According to r2SCAN+rVV10, ZnSnF6 (Pm) (-1.5% biaxial strain in the (100) plane) has a ΔE vs. the undeformed cell of 2.674 meV atom⁻¹ and an average in-plane stress (tensile positive) of -2.205 GPa. According to PET-MAD-S 1.6 (machine-learned potential), ReHfS₂Te₂ (Imm2) (+2% biaxial strain parallel to (001)) has a ΔE vs. the undeformed cell of 4.827 meV atom⁻¹ and an average in-plane stress (tensile positive) of 1.520 GPa. At the PET-OMat-S (machine-learned potential) level, L10 ZnPt (under biaxial strain of +2% in the (001) plane, other dimensions fixed) shows a ΔE vs. the undeformed cell of 13.04 meV atom⁻¹ and an average in-plane stress (tensile positive) of 6.805 GPa. At the Tersoff (force field) level, SiC (P6₃mc) (+0.8% biaxial strain parallel to (0001)) shows a ΔE vs. the undeformed cell of 2.411 meV atom⁻¹ and an average in-plane stress (tensile positive) of 4.716 GPa. According to PET-MAD-S 1.6 (machine-learned potential), ZrAgGe (I4/mmm) (+1% uniaxial strain along [110], other dimensions held) has a ΔE vs. the undeformed cell of 1.541 meV atom⁻¹ and a uniaxial stress (tension positive) of 2.609 GPa. At the PET-MAD-S 1.6 (machine-learned potential) level, hexagonal CrSi₂ (uniaxial strain ∥ [0001]: +2.4%) shows a ΔE vs. the undeformed cell of 6.360 meV atom⁻¹ and a uniaxial stress (tension positive) of 7.253 GPa. At the PET-OMat-S (machine-learned potential) level, an isolated sheet of MnCu₂Br₆ (ε_biax = +0.75% in plane) shows a ΔE vs. the undeformed cell of 0.269 meV atom⁻¹ and a mean in-plane stress (σxx + σyy)/2 (negative in compression) of 0.131 N/m. According to rev-vdW-DF2, senarmontite (Sb₂O₃) (-0.5% biaxial strain parallel to (001)) has a ΔE vs. the undeformed cell of 0.240 meV atom⁻¹ and an average in-plane stress (tensile positive) of -0.261 GPa. At the SevenNet-l3i5 (machine-learned potential) level, BaSrHf2O6 (P4/mmm) (+3% shear strain between [110] and [001]) shows a ΔE vs. the undeformed cell of 3.358 meV atom⁻¹ and a shearing stress of 2.473 GPa. At the MEAM (force field) level, MnCoFe₂ (R3m) (-1.5% biaxial strain parallel to (0001)) shows a ΔE vs. the undeformed cell of 5.206 meV atom⁻¹ and an average in-plane stress (tensile positive) of -4.905 GPa. According to EAM (force field), Ni₂Al₃ (R3̄m) (+2% biaxial strain parallel to (112̄0)) has a ΔE vs. the undeformed cell of 4.359 meV atom⁻¹ and an average in-plane stress (tensile positive) of 2.360 GPa. At the MACE-MPA-0 (machine-learned potential) level, V₄SrNa₂O₁₂ (P4/nbm) (uniaxial strain ∥ [110]: +3%) shows a ΔE vs. the undeformed cell of 2.441 meV atom⁻¹ and a uniaxial stress (tension positive) of 1.701 GPa. At the PET-OMAD-S (machine-learned potential) level, Co₅NbTa₂Ti₂ (P4/mmm) (+1.5% biaxial strain parallel to (110)) shows a ΔE vs. the undeformed cell of 3.809 meV atom⁻¹ and an average in-plane stress (tensile positive) of 3.022 GPa. According to PET-MAD-S 1.6 (machine-learned potential), Ga₆AsSb₅ (Cm) (+0.5% biaxial strain parallel to (001)) has a ΔE vs. the undeformed cell of 0.476 meV atom⁻¹ and an average in-plane stress (tensile positive) of 0.545 GPa. According to PBE, Zn₂Hg₃MgS₆ (P3m1) (uniaxial strain ∥ [0001]: -2.25%) has a ΔE vs. the undeformed cell of 3.107 meV atom⁻¹ and a uniaxial stress (tension positive) of -1.726 GPa. According to PET-OMAD-S (machine-learned potential), AlIn₂Y₂N₅ (R3̄m) (+2% biaxial strain parallel to (0001)) has a ΔE vs. the undeformed cell of 11.08 meV atom⁻¹ and an average in-plane stress (tensile positive) of 6.899 GPa. According to PBE, an isolated sheet of MoSe₂ (uniaxially strained in-plane by +1%, normal to a shortest lattice vector) has a ΔE vs. the undeformed cell of 0.998 meV atom⁻¹ and an in-plane uniaxial stress (+ tensile, − compressive) of 0.987 N/m. At the PET-MAD-S 1.6 (machine-learned potential) level, FeLiP (P4/nmm) (uniaxial strain ∥ [001]: +1.5%) shows a ΔE vs. the undeformed cell of 0.878 meV atom⁻¹ and a uniaxial stress (tension positive) of 1.406 GPa. At the GFN1-xTB (tight binding) level, zinc-blende SiGe (-0.75% biaxial strain parallel to (001)) shows a ΔE vs. the undeformed cell of 0.971 meV atom⁻¹ and an average in-plane stress (tensile positive) of -0.897 GPa. At the MACE-MPA-0 (machine-learned potential) level, Sn₂Ag₃Cu₃ (P4mm) (-1.5% biaxial strain parallel to (001)) shows a ΔE vs. the undeformed cell of 1.232 meV atom⁻¹ and an average in-plane stress (tensile positive) of -0.733 GPa. According to PBEsol, beta-tridymite SiO₂ (uniaxial strain ∥ [0001]: -0.8%) has a ΔE vs. the undeformed cell of 0.775 meV atom⁻¹ and a uniaxial stress (tension positive) of -1.640 GPa. At the PBEsol level, a sheet of BiGe2SbS5 (+0.75% biaxial strain in its plane) shows a ΔE vs. the undeformed cell of 0.839 meV atom⁻¹ and a mean in-plane stress (σxx + σyy)/2 (negative in compression) of 1.308 N/m. According to GFN1-xTB (tight binding), RuCo2NiSi8 (C2/m) (-0.5% biaxial strain in the (010) plane) has a ΔE vs. the undeformed cell of 0.310 meV atom⁻¹ and an average in-plane stress (tensile positive) of -0.796 GPa. According to PET-OMAD-S+D3(BJ) (machine-learned potential), BiSbSe₂Te (C2/m) (uniaxial strain ∥ [001]: -2%) has a ΔE vs. the undeformed cell of 1.417 meV atom⁻¹ and a uniaxial stress (tension positive) of -0.819 GPa.